Crystal, Symmetry, System, Theory, Remark, Result
"amorphous multicomponent oxide with In, Ga and Zn cations in a mole ratio of 2:1:2", -, "Zn atom (neighbours O at 1.90, 2.01 and 2.03 Å; H at 1.57 Å; nearest metal Zn at 2.79 Å; 1.57 Å from the defect) at an O vacancy with one H 3.2 Å away (charge -1; as H on metal; the missing O was bonded to 1 In, 1 Ga and 2 Zn; the metals nearest to the vacant site are Ga at 1.5 Å, In at 1.9 Å, Zn at 2.2 Å, In at 3.0 Å and In at 3.6 Å)", LAK ΔSCF on r²SCAN geometries, "not checked against measurements; a learned potential made the glass; metals trap two of the electrons, and in HSE06 such forms are almost never as stable as charge +1; without the cell's charged background, about 0.2 eV higher per unit of positive charge", core-electron binding energy shift ΔCEBE of Zn 2p from the Zn mean in the defect-free film 0.17 eV
isolated Zn adatom on Co(0001) at an A step (square microfacet), -, -, transition-state theory on r²SCAN+rVV10 with RPBE's prefactor, "this method missed its lab check on barriers; only a scale, as the barrier is under 3 kT", periphery-diffusion hopping rate per path along the foot of the step at 400 °C 2.1e+11 s⁻¹
"bilayer of α-In₂Se₃-type Al₂Se₃, top layer fourfold side down and bottom layer fourfold side up, sliding from AcBbA BcCaB to AcBbA CaAbC stacking", -, "bottom-up stacking notation, uppercase anions", HSE06-D3(BJ) on r²SCAN+rVV10 geometries, not checked against measurements, "change in the vacuum-to-vacuum electric potential difference, top minus bottom -12.8 mV; switchable 2D polarization (half the absolute change in out-of-plane dipole moment per unit area) 0.056 pC/m"
the reaction Ta((CH3)3CN)(HN(CH3)2)(NH)* → Ta((CH3)3CN)(NH)* + HN(CH3)2* on N-terminated ε-TaN(10-11), -, -, rev-vdW-DF2, this method puts whole depositions too far uphill, ΔE of reaction with adsorbates at infinite separation 0.07 eV
the aqueous cleavage of the Si-N bond of Si(NHSiH3)F2-NHSiH3 (a cluster model of silicon nitride) by HF2⁻ with NH4⁺, -, "3 further explicit waters, etchant at 1 mol/L, its parts already together, associative path", LC-ωPBE-D3(BJ)/SMD//B3LYP-D4, this method missed its lab check; ωB97M-V's Si-N barriers are far below those from measured etch rates, Gibbs energy of activation at 25 °C taken as the largest increase from the reactants or any preceding minimum 37.8 kJ mol⁻¹; log10(k_Eyring/s⁻¹) per bond at 25 °C with 1 mol/L pre-associated etchant 6.2
α-cristobalite SiO₂(101) surface with 4.9 single silanol groups per nm², -, "Cl atom (in Cl3H2NW; bonded to W; one of 3 alike) of the adsorbed product of the step O-WCl4* + NH3 → O-WCl3(NH2)* + HCl (earlier: WCl5 binds at O-H and loses Cl as HCl), areal coverage of 0.61 per square nanometer", HSE06 ΔSCF on r²SCAN+rVV10 geometries, not checked against measurements; the product may have lower forms, "EB(Cl 2p3/2) − EB(Cl 2p3/2, Cl bonded to H in HCl gas) -2.98 eV"
cubic RuAl (ruthenium aluminide), "Pm3̄m, #221", "vacancy-mediated K diffusion, substitutional on the Al site, paired with an Al vacancy, chemical potentials limited by the elemental phases or spontaneous vacancy formation, competing compounds neglected", PBEsol on r²SCAN geometries, the same calculation in r2SCAN missed its lab check; a structure wasn't relaxed in its final electronic state; a lower path may be missing; the vacancy wasn't relaxed in its final electronic state; diffusion in real samples may be far faster, activation energy for diffusion including vacancy formation in the ruthenium-rich limit 4.48 eV; activation energy for diffusion including vacancy formation in the aluminum-rich limit 5.74 eV
"Ga-V co-doped m-ZrO₂ (P21/c), 3.12 cat% Ga and 3.12 cat% V", -, "zero external stress, random alloy modelled by one Zr₃₀GaVO₆₄ SQS", r²SCAN+rVV10, not checked against measurements, theoretical band gap (counting any defect levels) 2.12 eV
MgO, Fm-3m, "B on Mg's site next to Sc on Mg's site, charge +1, spin 1/2, about Cs symmetry, nucleus: B with 3 O at 1.53 to 1.54 Å and 3 Mg at 2.53 Å, part of the defect and with the most spin", r²SCAN on HSE06 geometries, in a test radical the isotropic part was over 25% off the all-electron value, a_iso(¹¹B) 681 MHz; ¹¹B anisotropic hyperfine constant b (A∥ = a + 2b) 38.2 MHz
self-trapped holes (a peroxide at charge +2) in amorphous Ga-Zn oxide (Ga:Zn = 5:1), -, mean over sites at the top of the valence band, HSE06 hybrid DFT, "a learned potential made the glass; not checked against measurements, and a related check on crystals missed", Ec − ε(+2/0) 2.56 eV; ε(+2/0) − Ev 0.87 eV
3C-gallium phosphide, -, "Ga on the P site, charge 0, spin 1, about C3v symmetry, nucleus: P with 4 Ga at 2.36 to 2.37 Å, 3.86 Å from the atom with the most spin, mean of 6 alike", HSE06 hybrid DFT, the ground state is unsure; the isotropic part lacks core polarization, smallest-magnitude principal value of the ³¹P hyperfine tensor 21.7 MHz; intermediate-magnitude principal value of the ³¹P hyperfine tensor 22.6 MHz; ³¹P A-tensor principal component of greatest magnitude 57.0 MHz
amorphous Ga2O3, -, "O atom (neighbours Ga at 1.85 Å (which has 4 O), Ga at 1.91 Å (5 O), Ga at 1.96 Å (5 O); 2.31 Å from the defect) at an O vacancy (charge +2; the missing O was bonded to 4 Ga; nearest metals Ga at 2.1 Å, Ga at 2.2 Å, Ga at 2.3 Å, Ga at 2.5 Å and Ga at 3.4 Å)", r2SCAN meta-GGA, such values missed their lab check; a learned potential made the glass, nuclear quadrupole coupling constant C_Q of ¹⁷O 6.36 MHz; ηQ 0.73
diffusion of subsurface O toward the Si-terminated ZrSi₂(021) surface, -, "c < a < b, 9.8 O nm⁻² adsorbed layer with 6 atoms per cell, most weakly bound atom from its lowest-energy site at depth 2.58 to 5.16 Å to its lowest-energy site at depth 0 to 2.58 Å, other atoms of the layer left on the surface", BEEF-vdW on rescaled rev-vdW-DF2 geometries, not checked against measurements, ZPE-uncorrected overall barrier 1.05 eV
clean AlAs(110), -, "reaction PH2C(CH3)3(g) → PHC(CH3)3* + H* (dissociative adsorption; PHC(CH3)3 goes to the Al atom and H to the As atom) at two bonded surface atoms (bare Al and bare As), 1.36 nm² cell", r²SCAN+rVV10, not checked against measurements, adsorption energy prior to reaction (negative values indicate binding) -1.42 eV; relative energy of the product (non-interacting reactants taken as zero) -0.54 eV
"amorphous multicomponent oxide with In, Ga and Zn cations in a mole ratio of 1:2:1", -, "O atom (bonded to 1 In and 2 Ga; 3.05 Å from the defect) at an O vacancy (charge +2; the missing O was bonded to 2 In, 1 Ga and 1 Zn; nearest metals Ga at 2.1 Å, In at 2.3 Å, Zn at 2.6 Å, In at 3.1 Å and Zn at 3.3 Å)", LAK on r²SCAN geometries, such values missed their lab check; a learned potential made the glass, nuclear quadrupole coupling constant C_Q of ¹⁷O 5.29 MHz
Rh substituted for one Si atom in the top plane of the Si-terminated hexagonal MoSi₂(101̄1) surface, -, -, BEEF-vdW on rescaled rev-vdW-DF2 geometries, the same calculation in rev-vdW-DF2 missed its lab check on pure metals, "ΔE_sub (Rh from Rh(s), Si to Si(s)) 0.60 eV; solute segregation energy (zero at the corresponding site 4.5 Å deep, negative where this site is more stable) -0.87 eV"
O interstitial near where SiO₂ meets the (11̄00) face of GaN, -, "0.7 Å into the amorphous SiO2 from interface 1, bonded to 2 Ga + 1 Si at charge +2, bonded to 1 Ga + 1 Si at charge -2, Fermi level at the VBM of GaN, against O2 molecules", r2SCAN meta-GGA, one site in one model; not checked against measurements, E_form(q = 0) 0.11 eV; E_form(q = -1) 2.33 eV; E_form(q = -2) 4.86 eV
Sb2Te3, -, "recoiling Te atom, tetradymite structure, bonded to 6 Sb, 140-atom cell at 0 K, at r2SCAN+rVV10's lattice, kicked about 3° off [10-10], 36° from pointing at a bonded neighbour, on a line that passes 1.9 Å from the Sb atom 2.6 Å ahead, one trajectory after a recoil of 10.9 eV", r²SCAN molecular dynamics, -, recoil atom kinetic energy after 7.97 fs 10.68 eV; recoil atom kinetic energy after 10.77 fs 10.49 eV; recoil atom kinetic energy after 16.45 fs 9.92 eV; recoil atom kinetic energy after 25.37 fs 8.45 eV; recoil atom kinetic energy after 35.23 fs 6.35 eV; recoil atom kinetic energy after 55.64 fs 3.71 eV
"amorphous multicomponent oxide with In, Ga and Zn cations in a mole ratio of 1:4:1", -, "O atom (neighbours Ga at 1.84 Å (which has 4 O), Ga at 1.84 Å (4 O), Zn at 1.96 Å (5 O)), defect-free cell from quench 6, reconstructed into a lower-energy geometry, 1 eV spectral smearing, energy scale anchored to the experimental peak of ZnO", r²SCAN with a full core hole, such values missed their lab check; a learned potential made the glass, O K-edge absorption threshold (taken at a cross-section of 0.25 Mb) 532.81 eV; O K-edge absorption centroid position in the 528–548 eV window 538.77 eV; O K-edge NEXAFS peak position (1st of 2) 535.2 eV; O K-edge XAS peak position (peak 2 of 2) 545.9 eV
interstitial H near the interface of monoclinic ZrO2(001) on amorphous SiO2, -, "0.4 Å into the amorphous SiO2 from interface 1, bonded to 1 O at charge +1, bonded to 2 Zr at charge -1", TASK, "one site in one model; a metastable level in HSE06; the H stays a proton, with its electrons on the stack's own atoms; the same calculation in HSE06 missed its lab check", defect level (+1/0) measured from the valence band edge of monoclinic ZrO₂ 4.73 eV
the reaction RhCl(PF3)2* + Al* → Rh(PF3)2* + AlCl* on Rh(111) precovered with 11.4 Al per nm², -, 1.57 nm² cell, harmonic transition-state theory on RPBE//rev-vdW-DF2, "the surface itself rearranges; the layer rearranges into a lower form than its reference; an adsorbed state may be short-lived; it may split as it lands; the layer has a lower arrangement that the search missed; the layer rearranges into a higher form than its reference, and a lower one may exist; the search may have missed a lower arrangement of the layer; no saddle, as the path falls straight to the products; may be too fast, as any rise to the separated fragments isn't counted", "log10 of the forward rate coefficient in s⁻¹ per surface site at 200 °C, for unit coverages of the reactants 11.2; log10 of the forward rate coefficient in s⁻¹ per surface site at 300 °C, for unit coverages of the reactants 11.4; log10 of the forward rate coefficient in s⁻¹ per surface site at 400 °C, for unit coverages of the reactants 11.6"
free-standing (100) slab of tetragonal (P42/nmc) Hf₀.₅Zr₀.₅O₂ with 8 cation layers, -, "orientation referred to a 3.6 Å × 3.6 Å × 5.2 Å cell, cation planes alternately Hf and Zr, 1 surface O per 37 Å² on each face replaced with 2 F apiece", r²SCAN+rVV10, not checked against measurements; it may have no barrier to the lower form; only metastable, relative energy (vs. this slab's lowest-energy structure found) 16 meV per cation
gas-phase oxidative addition WCp2 + GeH4 → WH(GeH3)Cp2, -, -, ωB97M-V//ωB97X-D3(BJ), this method missed its lab check on activation energies; spin-contaminated; strong spin-orbit coupling is left out, enthalpy barrier at 298 K with respect to the free reactants on the singlet potential energy surface 26.6 kJ mol⁻¹
GaAs (F-43m) with F on 3.12% of the As sites (6.9×10²⁰ cm⁻³), -, "non-SOC calculation, ordered array of charge-neutral dopants, local symmetry C2v, undoped lattice constants from r2SCAN", r2SCAN meta-GGA, not checked against measurements; other states lie between the host-like edges, theoretical energy gap between the highest occupied and lowest unoccupied bands of the doped cell on the k-point mesh 1.027 eV
orthorhombic TiSi₂ (titanium disilicide), "Cmcm, #63", "Ag-on-Ti substitution, chemical potentials bounded by the elemental phases or spontaneous vacancy formation, competing compounds not considered", PBEsol on r²SCAN geometries, not checked against measurements, dissolution energy of Ag from bulk Ag (Ti-rich) 4.52 eV; dissolution energy of Ag from bulk Ag (Si-rich) 2.51 eV
Zn transport along the (112̄2)/[11̄00] symmetric tilt grain boundary in hexagonal close-packed Ru, -, -, RPBE, the same calculation in r2SCAN missed its lab check, migration barrier of the Zn_Ru–V_Ru complex in the [11̄00] direction 1.75 eV; migration barrier of the Zn_Ru–V_Ru complex in the [112̄3̄] direction 1.32 eV
pristine Ir(111), -, "band of the C-H stretch of CH3 bonded to O (the 2nd highest in wavenumber of 3 such; one mode per cell) at the reacting site before the step OMe* + H* → MeOH (earlier: MeOH dissociates at a bond to H), 1.0 nm² supercell", DFT (PBEsol), -, d_avg of the bonds involved in the stretching mode 1.139 Å
"amorphous multicomponent oxide with In, Ga and Zn cations in a mole ratio of 3:2:1", -, "Ga atom (bonded to 4 O; 2.92 Å from the defect) at interstitial H (charge -1; as H on metal; nearest metals Ga at 1.6 Å, Zn at 1.8 Å, Ga at 2.9 Å, Ga at 3.2 Å and In at 3.4 Å)", r2SCAN meta-GGA, such values missed their lab check; a learned potential made the glass; usually not the lowest form at this charge, NQCC C_Q for Ga-71 12.3 MHz; ηQ 0.44
amorphous oxide of In and Zn in the atomic ratio 2:1, -, "O atom (bonded to 2 In and 2 Zn at 1.97 to 2.18 Å), defect-free quenched configuration #8", LAK on r²SCAN geometries, such values missed their lab check; a learned potential made the glass, nuclear quadrupole coupling constant C_Q of ¹⁷O 1.50 MHz
sixfold-coordinated site on the α-AlF₃ (011̄2) surface, -, "ligand transfer F* + Al(C2H5)3 → C2H5* + AlF(C2H5)2, which hands C2H5 to a top Al atom (originally bonded to 6 F), surface unit cell of 1.92 nm²", r²SCAN+rVV10, not checked against measurements; the product has a lower form, ΔE (most strongly bound state found → separated products) 3.17 eV
diamond-cubic Ge, Fd-3m, "Au on Ge's site, at the measured lattice, charge -2, spin 1/2, about Cs symmetry, nucleus: Ge with 4 Ge at 2.45 to 2.46 Å, 4.05 Å from the atom with the most spin, mean of 2 alike", PBEsol on HSE06 geometries, not a gapped ground state in this method; sensitive to the k-mesh; the isotropic part lacks core polarization, ⁷³Ge Fermi contact hyperfine interaction -10.7 MHz; ⁷³Ge dipolar hyperfine constant T (A∥ = a_iso + 2T) -1.34 MHz
bare β-Si3N4(10-10), -, "surface N atom (bonded to 3 Si, and to Zr of the adsorbate; 0.3 Å below the adsorbate-free surface's top heavy atom) beside reacted ZrCl4 (split into Cl2Zr (on N and Si) and 2 × Cl (on Si)), coverage 0.76 per nm²", PBEsol ΔSCF on r²SCAN+rVV10 geometries, "its lab check passed, but had no case like this; other products may be lower", binding energy Eb of the nitrogen 1s level with respect to the vacuum level of the surface without adsorbates (calibrated to one measured line) 404.52 eV; XPS chemical shift of N 1s from the substrate component 0.86 eV